Simulation summary

Task: estimate the DFT-PBEsol result for Y2Pt4PbGa (space group P-3m1).
Answer: near-Fermi-level density of states (DOS, window half-width ≈ 0.4 eV) 0.473 states/eV per atom

Task: estimate the DFT-r2SCAN result for WMoC (space group Pca21) (+1.6% uniaxial deformation along [001], cell otherwise fixed).
Answer: near-Fermi-level density of states (DOS, window half-width ≈ 0.4 eV) 0.511 states/eV per atom, strain-induced change in total energy 5.139 meV atom⁻¹ and stress along the uniaxial loading direction (positive for tension) 8.188 GPa

Task: estimate the DFT-r2SCAN result for CrPt2Cd (space group P4/mmm) (-1.2% uniaxial deformation along [110]).
Answer: near-Fermi-level density of states (DOS, window half-width ≈ 0.4 eV) 0.664 states/eV per atom, largest local magnetic moment (spin contribution) 2.984 μB, strain-induced change in total energy 1.059 meV atom⁻¹ and stress along the uniaxial loading direction (positive for tension) -1.879 GPa

Task: estimate the optB88-vdW result for NbMo3SSe7 (space group Pm).
Answer: near-Fermi-level density of states (DOS, window half-width ≈ 0.4 eV) 0.328 states/eV per atom

Task: estimate the r2SCAN+rVV10 result for NTe (space group P-6m2).
Answer: near-Fermi-level density of states (DOS, window half-width ≈ 0.4 eV) 0.464 states/eV per atom and energy per atom referenced to the Cmcm structure 671.4 meV atom⁻¹

Task: estimate the DFT-HSE06 result for VAu2 (space group Cmcm) (-3% uniaxial strain along [100]) (remark: doubtful).
Answer: near-Fermi-level density of states (DOS, window half-width ≈ 0.4 eV) 0.317 states/eV per atom, largest local magnetic moment (spin contribution) 2.505 μB, strain-induced change in total energy 7.710 meV atom⁻¹ and stress along the uniaxial loading direction (positive for tension) -5.307 GPa

Q: What does v2-sregTM give for TaWMo2Si2Ge6 (space group Imm2)?
A: The near-Fermi-level density of states (DOS, window half-width ≈ 0.4 eV) is 0.291 states/eV per atom.

Task: estimate the DFT (LDA) result for In5GaTe8 (space group I-4) (at 0.5 GPa).
Answer: near-Fermi-level density of states (DOS, window half-width ≈ 0.4 eV) 0.302 states/eV per atom

Task: estimate the DFT-r2SCAN result for ScBi3V2O9 (space group C2/m).
Answer: near-Fermi-level density of states (DOS, window half-width ≈ 0.4 eV) 0.340 states/eV per atom, near-EF spin polarization 62.23 % and largest local magnetic moment (spin contribution) 1.243 μB

Task: estimate the DFT-PBEsol result for InNiF6 (space group R-3) (spins antiparallel between neighbouring (10-11) planes).
Answer: near-Fermi-level density of states (DOS, window half-width ≈ 0.4 eV) 0.350 states/eV per atom, largest local magnetic moment (spin contribution) 0.793 μB and relative energy E_rel (FM-initialized state taken as zero) 22.00 meV per Ni atom

Task: estimate the vdW-DF result for W4NiGaS8 (space group F-43m).
Answer: near-Fermi-level density of states (DOS, window half-width ≈ 0.4 eV) 0.446 states/eV per atom

Task: estimate the r2SCAN+rVV10 result for Ir2AuCu21 (space group P2/m).
Answer: near-Fermi-level density of states (DOS, window half-width ≈ 0.4 eV) 0.440 states/eV per atom

Q: What does DFT-PBEsol give for HfFe2B2 (space group I4/mmm) (under biaxial strain of +0.75% in the (001) plane)?
A: The near-Fermi-level density of states (DOS, window half-width ≈ 0.4 eV) is 0.638 states/eV per atom, the largest local magnetic moment (spin contribution) is 1.360 μB, the MAE per atom (> 0 for easy axis) is 0.076 meV atom⁻¹, the MAE density (easy axis if positive) is 1.199 MJ/m³, the orbital part of the moment on the most strongly magnetic element is 0.034 μB and the strain-induced change in total energy is 1.902 meV atom⁻¹.

Task: estimate the DFT-HSE06 result for Ta2NbReSe8 (space group Pmm2).
Answer: near-Fermi-level density of states (DOS, window half-width ≈ 0.4 eV) 0.267 states/eV per atom

Task: estimate the SOGGA11 result for Y4In2O (space group P21/m) (under biaxial strain of +2% in the (001) plane).
Answer: near-Fermi-level density of states (DOS, window half-width ≈ 0.4 eV) 0.582 states/eV per atom

Q: What does DFT-r2SCAN give for Ga6IrTeSe (space group P-62c) (remark: doubtful)?
A: The near-Fermi-level density of states (DOS, window half-width ≈ 0.4 eV) is 0.290 states/eV per atom.

Q: What does DFT-r2SCAN give for TiMo2 (space group P63/mmc)?
A: The near-Fermi-level density of states (DOS, window half-width ≈ 0.4 eV) is 0.693 states/eV per atom.

Task: estimate the DFT-r2SCAN result for Ba2RuFeO6 (space group P4/mmm) (P4/mmm site ordering, fraction of unlike pairs = 33%).
Answer: near-Fermi-level density of states (DOS, window half-width ≈ 0.4 eV) 0.188 states/eV per atom, near-EF spin polarization 5.98 %, largest local magnetic moment (spin contribution) 3.855 μB and E − E(Fm-3m ordering) 39.04 meV atom⁻¹

Q: What does DFT-HSE06 give for Zr4HfAlN6 (space group C2/m) (under biaxial strain of +1% in the (001) plane)?
A: The near-Fermi-level density of states (DOS, window half-width ≈ 0.4 eV) is 0.206 states/eV per atom, the strain-induced change in total energy is 3.129 meV atom⁻¹ and the ⟨σ∥⟩ (tension positive) is 3.831 GPa.

Task: estimate the DFT-PBEsol result for ScAuAl (space group P-62c) (under biaxial strain of +1.6% in the (10-10) plane).
Answer: near-Fermi-level density of states (DOS, window half-width ≈ 0.4 eV) 0.484 states/eV per atom and ⟨σ∥⟩ (tension positive) 2.797 GPa

Task: estimate the EV93 result for Ga2AlN2Sb (space group P63mc) (pressure: 1 GPa) (remark: doubtful).
Answer: near-Fermi-level density of states (DOS, window half-width ≈ 0.4 eV) 0.197 states/eV per atom

Task: estimate the DFT-r2SCAN result for SrPb2 (space group P21/m) (cell parameters taken from SrSb2).
Answer: near-Fermi-level density of states (DOS, window half-width ≈ 0.4 eV) 0.631 states/eV per atom

Q: What does N12 give for MgTiRh4Zn2 (space group P4/mmm) (P4/mmm site ordering, fraction of unlike pairs = 33%)?
A: The near-Fermi-level density of states (DOS, window half-width ≈ 0.4 eV) is 0.386 states/eV per atom.

Q: What does DFT-HSE06 give for UWB4 (space group Cmmm) (ε_biax = +3% in the (001) plane, all other strains zero)?
A: The near-Fermi-level density of states (DOS, window half-width ≈ 0.4 eV) is 0.274 states/eV per atom and the near-EF spin polarization is -8.22 %.